CuAl₅ (Pmmm, #47), (110) facet, 11.2 Å film by MACE-MPA-0 (machine-learned potential) => surface energy 0.71 J/m²